Computed values

An O atom (bonded to 1 O at 1.45 Å, 1 Ga at 1.97 Å and 1 In at 2.23 Å; 3.3 Å from the defect's centre; 3.2 Å into the amorphous InGa3Zn2O8 from the interface) at a Ga vacancy with added H (charge 0; 1.5 Å into the amorphous InGa3Zn2O8 from the interface) in a stack of non-crystalline Al2O3 layer over a non-crystalline InGa3Zn2O8 underlayer was studied in HSE06 ΔSCF (remark: atoms' shifts narrowly missed their lab check; one small model of the interface; includes a wider rearrangement of the stack; atoms move off their sites), where its core-level O 1s binding-energy shift (relative to the mean line inside the amorphous InGa3Zn2O8 without the defect) equals 1.85 eV.
Ca on Hf's site next to interstitial F in monoclinic HfO2 (P21/c) (net spin 1 μB at charge -2 and 0 μB at charge -3, in a metastable form at charge -3) was studied in DD-r²SCAN (remark: one charge is never the lowest (negative U); such barriers missed their lab check, and real ones can be far lower), where its classical capture barrier from the configuration-coordinate curves (electron capture at charge -2) equals 0.45 eV and its Marcus capture barrier (electron capture at charge -2) equals 0.62 eV.
An ordered monolayer of the thiol C11H24OS (R-SH → RS* + ½ H2, R = 11-hydroxyundecyl) on bare (111)-oriented gold surface (4.58 molecules/nm², 1 per cell) was studied in rev-vdW-DF2 (remark: not checked against measurements; without the herringbone reconstruction), where its work function of the uncoated surface equals 5.44 eV.
Within r2SCAN meta-GGA, a vacancy–silicon defect pair (V_O–Si_Hf) in HfZrO4 (HZO) (Pc, #7) (O position, neighbour shell 2 Hf + 1 Zr averaging 2.11 Å, spin moment 0 μB at q = +2, 1 μB at q = +1) (remark: one charge is never the lowest (negative U); the host also self-traps holes; from an extrapolated curve; such barriers missed their lab check, and real ones can be far lower) is found to have a Marcus capture barrier (hole capture at charge +1) of 1.14 eV.
A nitrogen–iron defect pair (N_i–Fe_Ga) in wurtzite gallium(III) nitride (P6_3mc, #186) (charge +2, spin 2, about C1 symmetry, nucleus: Ga with 4 N at 1.93 to 1.96 Å, 3.18 Å from the atom with the most spin) was studied in HSE06 hybrid DFT (remark: may be spin-contaminated), where its quadrupole coupling eQVzz/h of ⁶⁹Ga equals -8.22 MHz, its field-gradient asymmetry η equals 0.28, its net spin on the atom (in its Voronoi cell) equals 0.008 electrons, its net s spin on the atom (in its PAW sphere) equals 0.002 electrons, its net p spin on the atom (in its PAW sphere) equals 0.005 electrons and its net d spin on the atom (in its PAW sphere) equals 0.003 electrons.
the Ru/o-ZrO2/Ru stack in short circuit ((111)-oriented Pca2_1 film, (0001)-oriented metal) (6 cation planes thick, hcp Ru strained to fit the film, abrupt single-domain model, polarization counted from cubic fluorite, with 1/2 O removed for each outermost cation at its top interface, polarized away from the top interface) was studied in TASK on r²SCAN+rVV10 geometries (remark: the same calculation in HSE06 missed its lab check), where its electron barrier (interface that the polarization points away from) equals 1.75 eV, its electron barrier (interface that the polarization points toward) equals 2.18 eV, its hole barrier (interface that the polarization points away from) equals 3.31 eV and its hole barrier (interface that the polarization points toward) equals 2.88 eV.
Ti(CH2) on the Si/Ti-terminated C54 TiSi2(131) surface (a < b < c setting) was studied in rev-vdW-DF2, where its shortest bond from adsorbate Ti to surface Si equals 2.39 Å, its shortest bond from adsorbate Ti to surface Ti equals 2.73 Å, its shortest bond from adsorbate C to surface Si equals 1.93 Å, its shortest bond from adsorbate C to surface Ti equals 2.36 Å, its Ti-C bond length within the adsorbate equals 2.29 Å and its longest C-H bond length within the adsorbate equals 1.14 Å.
The reaction Si3H8(g) → Si3H7* + H* (dissociative adsorption) at neighbouring atoms of two dimers in one row (bare Si and bare Si) on Si(001)-(2×1):H surface, apart from the reacting sites (2.36 nm² simulation cell) was studied in transition-state theory on r²SCAN+rVV10 (remark: this method missed its lab check on barriers), where its log10 of the rate of crossing the barrier in s⁻¹ (from the gas at 1 Torr, per free site, 400 °C) equals 3.3, its log10 of the rate of crossing the barrier in s⁻¹ (from the gas at 1 Torr, per free site, 600 °C) equals 2.6, its log10 of the rate of crossing the barrier in s⁻¹ (from the gas at 1 Torr, per free site, 800 °C) equals 2.2, its log10 of the rate of crossing the barrier in s⁻¹ (from the gas at 1 Torr, per free site, 1000 °C) equals 2.0, its log10 of the rate constant of crossing the barrier in s⁻¹ (from the adsorbed state, 400 °C) equals 11.8 and its log10 of the rate constant of crossing the barrier in s⁻¹ (from the adsorbed state, 600 °C) equals 11.9.
Within r²SCAN molecular dynamics, one impact of a neutral 25 eV Ar atom on adsorbate-free MgO(100) (perpendicular impact 0.1 Å from the topmost atom (O), trajectory 0.09 Å from O at the top and 0.10 Å from Mg at −2.1 Å relative to the top, substrate T = 0 K, depth referenced to the highest host atom, negative values above it) (remark: the total energy wasn't well conserved; one trajectory, not a mean) is found to have a kinetic energy of the slab (at 1.2 fs) of 0.00 eV, a kinetic energy of the slab (at 7.1 fs) of 0.00 eV, a kinetic energy of the slab (at 13.1 fs) of 0.03 eV, a kinetic energy of the slab (at 19.4 fs) of 1.36 eV, a kinetic energy of the slab (at 22.4 fs) of 4.15 eV and a kinetic energy of the slab (at 30 fs) of 6.08 eV.
Within r²SCAN+rVV10, the reaction O-BH2* + NH3 → O-BH(NH2)* + H2 (co-reactant's ligand exchange; following O-H* + BH3 → O-BH2* + H2; the grafted B is bonded to one O of the surface) on α-cristobalite SiO2(101) with 4.9 single silanols per nm² (1.63 nm² cell) is found to have a highest occupied level of the slab (before the step, relative to vacuum) of -7.74 eV, a lowest unoccupied level of the slab (before the step, relative to vacuum) of -1.61 eV and a change in the cell's outward dipole (at the transition state, from the surface before the step) of 0.51 e Å.
Within r2SCAN meta-GGA, oxygen vacancy in amorphous mixed In–Si oxide, metal ratio In:Si = 5:1 (average over sites) (remark: a learned potential made the glass; not checked against measurements; the RPA puts such levels lower in energy; leaves out sites that trap nothing, so probably too deep for the whole film; some of its traps are shallow in r2SCAN, and may ionise in a larger cell) is found to have a transition level below conduction band (+2/0) of -0.71 eV, a transition level below conduction band (+2/0, after any downhill hop at each charge) of -0.89 eV and a transition level below conduction band (+2/0, with both charges kept at one site) of -0.57 eV.
polar orthorhombic (Pca21) Hf0.5Zr0.5O2 with Sc on 3.12% of the cation sites and H on 1.56% of the anion sites (stress-free, one quasi-random Zr16Hf15ScO63H cell, uniform polarization reversal with the polar and spacer layers swapping roles) was studied in DFT (PBEsol) (remark: not checked against measurements), where its energy of the reversed state relative to the start, with the dopants left in place equals 8.9 meV per formula unit and its spontaneous polarization (half the charge switched along c) equals 53.6 μC/cm².
Within r²SCAN+rVV10, a polar Pca2_1 HfO2(001) slab between the Ti faces of two TiN(111) electrodes shorted together (8 cation planes thick, rock-salt TiN strained to fit the film, abrupt single-domain model, polarization counted from cubic fluorite, with 1/2 O removed and 1/2 N added for each outermost cation at its top interface, polarized away from the top interface, at the interface that the polarization points away from) (remark: not checked against measurements) is found to have an areal density of contacts from the film's Hf to the electrode's Ti of 22.9 per nm², a shortest length of contacts from the film's Hf to the electrode's Ti of 2.92 Å and a mean length of contacts from the film's Hf to the electrode's Ti of 3.33 Å.
Within DFT (PBEsol), the band of the Ga-O stretch of OH bonded to Ga (one mode per cell) at the reacting site before the step O-H* + O-SiH2(NEt2)* → (O)2SiH2* + HNEt2 (earlier: SiH2(NEt2)2 binds at O-H and loses NEt2 as HNEt2) on amorphous InGaZnO4 with 6.9 OH per nm² (1.2 nm² cell) (remark: one small patch, and a learned potential made the glass) is found to have a mean length of the stretching bonds of 1.832 Å.
The perfect screw dislocation in AlAs (F-43m) (Burgers vector 1/2⟨110⟩, line along ⟨110⟩, core structure: glide set, reconstructed with a double period, dipole array with cores 20 Å apart) was studied in dielectric-dependent r²SCAN hybrid on r²SCAN geometries (remark: the same calculation in r2SCAN missed its lab check; the lowest core is split in two, so its energy depends on the cell; the structures' cores lie at unlike spacings), where its core energy above that of the lowest structure in r2SCAN equals 0.053 eV/Å.
Within r2SCAN meta-GGA, the Mn-doped Σ17(530)[001] symmetric tilt grain boundary in bcc Mo (substitutional at Mo site, 1.15 solute atoms/nm²) (remark: the functionals differ on the solute's moment) is found to have a magnetic moment of the Mn solute of 2.94 μB.
the reaction CH3OH* → CH3O* + H* on Ru(0001) precovered with 5.9 C2H5 per nm² (1.02 nm² cell) was studied in optB88-vdW//rev-vdW-DF2 (remark: not checked against measurements), where its reaction energy (each species adsorbed separately) equals -0.32 eV.
Within B3LYP-D4/C-PCM, water-induced Mo–O bond scission in aqueous MoO2(OH)-OMoO2OH (a molecular model of MoO3) (hydrolysis in pure water, 4 additional explicit water molecules) (remark: this method missed its lab check; the metal has fewer neighbors than in many solids, so may react far more easily than its film; the metal may hold too few waters; ωB97M-V's barriers on metals are below measured ones; forms with a further bridge, which can be much lower, were left out) is found to have a Gibbs energy rise at 25 °C (between the two points that set ωB97M-V's barrier) of 23.3 kJ/mol.
TaI5 + CH3 → TaI4 + CH3I (abstraction, gas phase) was studied in ωB97X-D3(BJ), where its reaction entropy at 298 K and 1 bar equals 16.4 J/(mol K).
Vacancy-assisted indium migration in PtAl2 (platinum dialuminide) (Fm-3m, #225) (Al-substitutional, in a pair with V_Al, rich limits at Δμi = 0 or zero vacancy formation energy, whichever is reached first, without other compounds) was studied in r2SCAN meta-GGA (remark: this method missed its lab check; diffusion in real samples may be far faster), where its activation energy of diffusion with equilibrium vacancies (Pt-rich) equals 1.84 eV and its activation energy of diffusion with equilibrium vacancies (Al-rich) equals 3.29 eV.
Within HSE06 (relaxed in HSE06), substitutional F on the O site in amorphous Ga-Zn-O (Ga:Zn = 5:1) (remark: a learned potential made the glass; not checked against measurements; the sites that gave a value needn't be typical) is found to have a standard deviation over sites of the reaction energy of filling the O vacancy (from ½F2, charge 0 when empty and +1 when filled, Fermi level at the conduction band minimum) of 0.57 eV and a standard deviation over sites of the reaction energy of filling the O vacancy (from ½F2, charge +2 when empty and +1 when filled, Fermi level at the conduction band minimum) of 0.42 eV.
Within PBE0-D3(BJ)/SMD//B3LYP-D4, the SiH(CH3)3 + H2O reaction yielding Si(OH)(CH3)3 + H2 in water (undissociated species, c = 1 mol/L, pure H2O as implicit solvent only) (remark: checked against only a few measurements) is found to have a Gibbs energy of reaction at 25 °C of -70.2 kJ/mol.
Si3Ge (P-4m2) doped with boron to 1.9×10²⁰ cm⁻³ (0.521% of the silicon sites) (ordered alloy, periodic array of neutral dopants, site beside 4 Si, at the undoped r2SCAN lattice, site symmetry -42m) was studied in r2SCAN meta-GGA (remark: not checked against measurements; another form is close in energy, and other methods may prefer it), where its linear lattice strain per dopant density equals -6.22 Å³ and its calculated change in the band gap from the dopants' lattice strain alone equals -0.009 eV.
A surface Ru atom (bonded to 6 Al and 4 Ru, and to Ru of the adsorbate; 0.1 Å above the adsorbate-free surface's top heavy atom) beside intact adsorbed RuCp2 on bare RuAl(110) (coverage 1.00 per nm²) was studied in PBEsol ΔSCF on r²SCAN+rVV10 geometries (remark: its lab check passed, but had no case like this; partly dissociated, with a bond stretched by over 18%; at best metastable, as a reacted form is lower), where its core-level Ru 3d5/2 binding-energy shift (relative to the substrate's own line) equals -0.11 eV.
An O atom (of a hydroxyl; neighbours Ga at 1.83 Å (which has 4 O), In at 2.16 Å (6 O), In at 2.26 Å (7 O); H at 1.110 Å; 1.11 Å from the defect) at interstitial H (charge +1; as a hydroxyl; nearest metals Ga at 2.4 Å, Ga at 2.5 Å, In at 2.6 Å, In at 2.6 Å and In at 2.7 Å) in non-crystalline In-Ga oxide of metal composition In:Ga = 1:1 was studied in r²SCAN with half a core hole (remark: such values missed their lab check; a learned potential made the glass), where its shift of the onset of the O K-edge absorption (relative to the same atom without the defect) equals 0.74 eV and its shift of the centroid of the O K-edge absorption (relative to the same atom without the defect) equals 1.37 eV.
Within LAK on r²SCAN geometries, an In atom (neighbours O at 2.09, 2.15, 2.21, 2.24, 2.26 and 2.45 Å; nearest metal In at 3.15 Å; 2.52 Å from the defect) at an O vacancy (charge +2; the missing O was bonded to 3 In; nearest metals In at 2.3 Å, In at 2.5 Å, In at 3.2 Å, In at 3.6 Å and In at 3.7 Å) in amorphous In-Zn oxide (In:Zn = 5:1) (remark: such values missed their lab check, which had only other elements; a learned potential made the glass; includes a lasting rearrangement of the glass) is found to have a quadrupole coupling C_Q of ¹¹⁵In of 315 MHz and a field-gradient asymmetry η of 0.16.
Within HSE06 hybrid DFT, an iridium-for-silicon substitution (Ir_Si) in 3C-silicon carbide (F-43m, #216) (3C polytype, charge 0, spin 1/2, about Cs symmetry, nucleus: Ir with 4 C at 1.99 to 2.00 Å, part of the defect and with the most spin) (remark: probably depends on the cell's size) is found to have a net spin on the atom (in its Voronoi cell) of 0.263 electrons, a net s spin on the atom (in its PAW sphere) of 0.010 electrons, a net p spin on the atom (in its PAW sphere) of 0.018 electrons and a net d spin on the atom (in its PAW sphere) of 0.167 electrons.
Within rev-vdW-DF2, an ordered monolayer of the phosphonic acid C7H9O3P (R-PO(OH)2 → RPO3H* + H*, R = benzyl, H* on a surface anion) on bare monoclinic WO3(001) (remark: not checked against measurements; a small difference, which magnifies errors; at one density or more, protons moved, so the layer isn't quite the equation's product) is found to have a reaction energy per added molecule (on going from 1.84 to 3.69 per nm², negative if favourable) of -2.5 eV.
Within DD-PBE0, a-In2O3 with interstitial O (site hosting a peroxo group at defect charge 0, one O bound to two In (2.21, 2.42 Å) and the other to three In (2.25, 2.32, 2.56 Å)) (remark: a learned potential made the glass; not checked against measurements, and a related check on crystals missed; a single hole may be bound too weakly; one site in one model) is found to have a transition level below conduction band (0/-1) of 0.93 eV, a transition level below conduction band (-1/-2) of 1.29 eV, a transition level above valence band (0/-1) of 1.57 eV and a transition level above valence band (-1/-2) of 1.21 eV.
In2S3 bilayer (α-In2Se3 type) with the upper layer fourfold side down on the lower layer fourfold side up, sliding from AcBbA BcCaB to AcBbA CaAbC (anion sites in capitals, lowest plane first, at a biaxial strain of -2%) was studied in rev-vdW-DF2 (remark: not checked against measurements; a layer's own planes slip at some shifts, so it may keep its form only by symmetry), where its lattice constant (fixed at the lone layer's with this strain) equals 3.813 Å, its change in the electrostatic potential step (vacuum above minus below) equals 0.2 mV, its switchable 2D polarization (half the magnitude of the change in the vertical dipole per area) equals 0.001 pC/m and its peak interlayer shear stress equals 319 MPa.
A Cl atom (bonded to Al of the surface) of reacted SiHCl3 (split into Cl2HSi (on Al) and Cl (on Al)) on bare Al(111) (coverage 0.91 per nm²) was studied in r²SCAN ΔSCF on r²SCAN+rVV10 geometries (remark: not checked against measurements; other products may be lower), where its core-level Cl 2p3/2 binding-energy shift (relative to Cl bonded to Si in gaseous SiHCl3, after adding the adsorbate-free surface's work function) equals -4.38 eV, its initial-state part of the Cl 2p3/2 shift (relative to Cl bonded to Si in gaseous SiHCl3, after adding the adsorbate-free surface's work function) equals -1.65 eV and its final-state (screening) part of the Cl 2p3/2 shift (relative to Cl bonded to Si in gaseous SiHCl3, after adding the adsorbate-free surface's work function) equals -2.73 eV.
the elementary step CHCHCCHCHCHCCH* + * → CHCCHCHCHCCH* + CH* on Rh(100) was studied in RPBE//rev-vdW-DF2 (remark: not checked against measurements), where its reaction energy (each species adsorbed separately) equals -0.52 eV.